bond scission step SiH2I2* → SiHI2* + H* on the Co/Si-terminated (100) facet of CoSi at an initial coverage of 8.5 Cl* per nm², lateral cell area: 1.17 nm²; RPBE//rev-vdW-DF2 (remark: the layer rearranges into a higher form than its reference, and a lower one may exist); energy of the transition state relative to the gas-phase reactant 3.37 eV
reaction Rh(C2H4)2(Cp)* → Rh(cyclo[CCHCHCHCH])(C2H4)2* + H* on Rh(211) precovered with 7.9 O per nm², lateral cell area: 1.78 nm²; optB88-vdW//rev-vdW-DF2 (remark: the same calculation in rev-vdW-DF2 missed its lab check on clean surfaces' barriers; the barrier may be too high, as the path starts above the reactants' lowest state); energy of the transition state relative to the gas-phase reactant 0.07 eV
the reaction Al(N(CH3)2)2(iPr-amd)* → Al(N(CH3)2)(iPr-amd)* + N(CH3)2* on Al/Cu-terminated θ-CuAl2(101), iPr-amd: N,N'-diisopropylacetamidinate; RPBE//rev-vdW-DF2; energy of the transition state relative to the gas-phase reactant 0.49 eV
SiH4* → SiH3* + H* on Si-terminated C54-TiSi2(111) with preadsorbed CH3 at 10.3 nm⁻², lateral cell area: 1.36 nm²; r2SCAN+rVV10//rev-vdW-DF2 (remark: the same calculation in rev-vdW-DF2 missed its lab check on clean surfaces' barriers; the layer has a lower arrangement that the search missed; the surface itself rearranges; may include a further rebuilding of the surface); energy of the transition state relative to the gas-phase reactant 0.53 eV
the reaction Ru(C2H5)Cp(CO)2* → Ru(CH3CH)Cp(CO)2* + H* on Ru(10-15) precovered with 4.1 C2H5 per nm², 1.69 nm² cell; RPBE//rev-vdW-DF2 (remark: any barrier to entering the layer is left out); energy of the transition state relative to the gas-phase reactant 1.15 eV
HBr* dissociation to Br* + H* on Br-precovered (8.6 nm⁻²) Al-terminated Al3Ti(110), lateral cell area: 1.4 nm²; optB88-vdW//rev-vdW-DF2 (remark: the same calculation in rev-vdW-DF2 missed its lab check on clean surfaces' barriers; the layer has a lower arrangement that the search missed; the surface itself rearranges; counts from the reactant's rearranged layer; may include a further rebuilding of the surface); energy of the transition state relative to the gas-phase reactant 0.71 eV; energy of the transition state less that on the clean surface, both relative to the gas 0.95 eV
loss of one O atom from adsorbed MoO2I2 to the Mo(321) surface, leaving MoOI2* and O*, at a hydrogen precoverage of 10.8 atoms per nm², lateral cell area: 1.11 nm²; RPBE//rev-vdW-DF2 (remark: the layer rearranges into a higher form than its reference, and a lower one may exist); energy of the transition state relative to the gas-phase reactant -2.29 eV; energy of the transition state less that on the clean surface, both relative to the gas 2.43 eV
bond-scission step SiCl3N(C(CH3)(NCH3))(CH3)* -> SiCl2N(C(CH3)(NCH3))(CH3)* + Cl* on Ni/Si-terminated NiSi(010) in the b < a < c axis setting; r2SCAN+rVV10//rev-vdW-DF2 (remark: the same calculation in rev-vdW-DF2 missed its lab check; the saddle is mainly another motion than the bond's breaking); energy of the transition state relative to the gas-phase reactant -1.36 eV
bond cleavage in SiI3CH3* to yield CH3* and SiI3* on the Si-terminated HfSi(210) slab (bulk cell with b < c < a); RPBE//rev-vdW-DF2 (remark: it probably has a faster way to split; only an estimate, as no saddle converged); energy of the transition state relative to the gas-phase reactant 0.28 eV
reaction SiH3N(CH3)2* → N(CH3)2* + SiH3* on Si-terminated CoSi2(111) precovered with 4.0 (Cp) per nm², lateral cell area: 1.49 nm²; r2SCAN+rVV10//rev-vdW-DF2 (remark: the same calculation in rev-vdW-DF2 missed its lab check on clean surfaces' barriers; the layer has a lower arrangement that the search missed; the barrier may be too high, as the path starts above the reactants' lowest state; the barrier may be too low, as DFT didn't follow the whole path); energy of the transition state relative to the gas-phase reactant 1.76 eV
RhF6* dissociation to RhF5* and F* on the Al/Rh-terminated RhAl(110) surface at a preadsorbed Al coverage of 15.8 nm⁻², lateral cell area: 1.01 nm²; r2SCAN+rVV10//rev-vdW-DF2 (remark: the same calculation in rev-vdW-DF2 missed its lab check on clean surfaces' barriers; the surface itself rearranges; only an estimate, as no saddle converged; a reactant or product has no intact minimum); energy of the transition state relative to the gas-phase reactant -9.83 eV
the reaction RuCl2(CO)3* → RuCl(CO)3* + Cl* on Al-terminated RuAl(100) precovered with 5.6 CH3 per nm², 1.07 nm² cell; rev-vdW-DF2 (remark: this method missed its lab check on clean surfaces' barriers; the layer rearranges into a higher form than its reference, and a lower one may exist; any barrier to entering the layer is left out); energy of the transition state relative to the gas-phase reactant -2.24 eV
Ni(N,N'-diisopropylacetamidinate)2* → Ni(CH3CH(CH2)NC(CH3)NCH(CH3)CH3)(N,N'-diisopropylacetamidinate)* + H* on Al/Ni-terminated NiAl(110) precovered with 2.4 CH3 per nm², 1.64 nm² cell, iPr-amd: N,N'-diisopropylacetamidinate; optB88-vdW//rev-vdW-DF2 (remark: the same calculation in rev-vdW-DF2 missed its lab check on clean surfaces' barriers; any barrier to entering the layer is left out; DFT didn't follow the whole path); energy of the transition state relative to the gas-phase reactant -1.61 eV
the reaction CH3CH2OH* → CH3CH2O* + H* on Ir(111) precovered with 3.1 acac per nm², 1.61 nm² cell, acac: acetylacetonate; RPBE//rev-vdW-DF2 (remark: the layer has a lower arrangement that the search missed; the layer rearranges into a lower form than its reference; the search may have missed a lower arrangement of the layer; any barrier to entering the layer is left out); energy of the transition state relative to the gas-phase reactant 1.98 eV
reaction SiH2I2* → SiH2I* + I* on Si-terminated PtSi(011) (axes b < a < c) precovered with 6.3 I per nm², lateral cell area: 1.58 nm²; r2SCAN+rVV10//rev-vdW-DF2 (remark: the same calculation in rev-vdW-DF2 missed its lab check on clean surfaces' barriers; the barrier may be too high, as the path starts above the reactants' lowest state; the layer rearranges into a higher form than its reference, and a lower one may exist); energy of the transition state relative to the gas-phase reactant 1.29 eV
Ta(CH3)3Cl2* → Ta(CH2)(CH3)2Cl2* + H* on Si-terminated TaSi2(10-12) with 13.8 H nm⁻² preadsorbed, lateral cell area: 1.53 nm²; RPBE//rev-vdW-DF2 (remark: the surface itself rearranges); energy of the transition state relative to the gas-phase reactant 2.65 eV
surface reaction SiH4* → SiH3* + H* over MnP-structured RhSi(011), Si-terminated, axes b < a < c, with a preadsorbed Cl density of 8.8 per nm², lateral cell area: 1.58 nm²; rev-vdW-DF2 (remark: this method missed its lab check on clean surfaces' barriers; any barrier to entering the layer is left out; the saddle is mainly another motion than the bond's breaking); energy of the transition state relative to the gas-phase reactant 0.11 eV
the reaction Ni(CH2CHCH2)(Cp)* → Ni(Cp)* + CH2CHCH2* on Ni-terminated δ-Ni2Si(100) (axes b < a < c) precovered with 3.8 Cl per nm², 1.05 nm² cell; RPBE//rev-vdW-DF2 (remark: the barrier may be too high, as the path starts above the reactants' lowest state; the layer rearranges into a higher form than its reference, and a lower one may exist); energy of the transition state relative to the gas-phase reactant 0.55 eV
Si3H8* → SiH3SiH2SiH2* + H* on Ni-precovered, Si-terminated NiSi2(111) (15.6 Ni/nm²), lateral cell area: 1.15 nm²; r2SCAN+rVV10//rev-vdW-DF2 (remark: the same calculation in rev-vdW-DF2 missed its lab check on clean surfaces' barriers); energy of the transition state relative to the gas-phase reactant -3.64 eV
SiCl4* → SiCl3* + Cl* on F-precovered, Si-terminated NbSi2(10-12) (16.3 F/nm²), lateral cell area: 1.53 nm²; rev-vdW-DF2 (remark: this method missed its lab check on clean surfaces' barriers; the layer has a lower arrangement that the search missed; the barrier may be too high, as the path starts above the reactants' lowest state; the surface itself rearranges; counts from the reactant's rearranged layer; the top may be too high, as its layer is in a higher form than the reactant's; may include a further rebuilding of the surface); energy of the transition state relative to the gas-phase reactant 3.06 eV; energy of the transition state less that on the clean surface, both relative to the gas 3.02 eV
WO2Cl2* dissociation into WO2Cl* and Cl* on the Si-terminated (112) surface of tetragonal WSi2 with 7.2 preadsorbed H atoms per nm², lateral cell area: 1.24 nm²; rev-vdW-DF2 (remark: this method missed its lab check on clean surfaces' barriers; the saddle has no imaginary mode on a rigid slab; the layer rearranges into a higher form than its reference, and a lower one may exist); energy of the transition state relative to the gas-phase reactant -1.93 eV; energy of the transition state less that on the clean surface, both relative to the gas 0.25 eV
SiCl4* dissociation into SiCl3* and Cl* on the Si-terminated (112) surface of tetragonal MoSi2 with 14.5 preadsorbed F atoms per nm², lateral cell area: 1.24 nm²; rev-vdW-DF2 (remark: this method missed its lab check on clean surfaces' barriers; the layer has a lower arrangement that the search missed; the saddle has no imaginary mode on a rigid slab; the surface itself rearranges; may include a further rebuilding of the surface; the saddle is mainly another motion than the bond's breaking); energy of the transition state relative to the gas-phase reactant 2.80 eV; energy of the transition state less that on the clean surface, both relative to the gas 2.39 eV